Calculated properties

orthorhombic yttrium orthoferrite was studied in HSE06, where its optical dielectric constant equals 4.96. Experiment gives FeS2 (Pa-3) an electronic permittivity of 21.32 (infrared reflectivity oscillator fit). Within revPBE, pyrite FeS2 [Pa-3] is found to have an optical dielectric constant of 20.4.